Simulation summary

With r²SCAN+rVV10, we obtain for C34H32N2O4 [P-1] an average QTAIM atomic volume of C of 9.9 Å³, an average QTAIM atomic volume of H of 5.7 Å³, an average QTAIM atomic volume of O of 17.6 Å³ and an average QTAIM atomic volume of N of 13.6 Å³.